| Crystal | Space group | System | Functional | Remark | Result |
|---|---|---|---|---|---|
| Pt1 Se2 Te2 Ti1 | P3m1 | - | TM | doubtful: it includes the strain energy of another functional's geometry | formation energy per atom -0.64 eV/atom |
| O6 Pb2 Ru1 Ta1 | P4/mmm | - | r2SCAN+rVV10 | - | net spin moment 0.10 μB/atom |
| Ge5 In2 Sn3 Sr4 Zn6 | Fmm2 | biaxially strained by -1.5% in the (001) plane | PET-OMat-S (machine-learned potential) | - | volume 23.7 Å^3/atom |
| Ge1 Pb3 Sc2 | Pm | - | DFT (r2SCAN) | - | density of electronic states g(E) within roughly 0.2 eV on either side of the Fermi level 0.495 states/eV per atom |
| F3 K3 O3 Te1 | R3 | biaxially strained by -3% in the (0001) plane | DFT (PBEsol) | - | electron effective mass m* 0.77 m_e |
| calcium ferrite-type CaAl2O4 | - | under 4 GPa pressure | EV93 | - | electron effective mass m* 0.92 m_e |
| Ba5 Mg1 | C2/m | - | hybrid DFT (HSE06) | - | bulk modulus B_0 9 GPa |
| Co1 F2 H4 O2 | C2/m | - | rev-vdW-DF2 | - | highest spin moment of any atom 2.644 Bohr magnetons |
| As2 Ca1 Co1 | P4/nmm | under 6 GPa pressure | PET-OMat-S (machine-learned potential) | - | volume 17.8 Å^3/atom |
| HfSn2S2Se4 | Cm | +0.8% uniaxial strain along [010] | HSE06+D3 | - | cell parameter a 14.31 Å; b lattice parameter 3.764 Å; lattice constant c 8.937 Å; density 5.721 g/cm^3; average nearest-neighbor distance 2.622 Å; min. Sn–1NN distance 2.583 Å |
| Au1 Ga4 Sb1 | R-3m | - | hybrid DFT (HSE06) | - | volume 22.3 Å^3/atom |
| C6Al2Cl10N2S4 | P-1 | - | GLLB-SC | doubtful | electron effective mass m* 2.77 m_e |